First-principles data

ordered W$_{0.25}$Mo$_{0.75}$S$_{2}$ (space group Pmm2, No. 25), under biaxial strain of +2% in the (010) plane, other dimensions fixed by HSE06@PBE => theoretical E$_{gap}$ 1.18 eV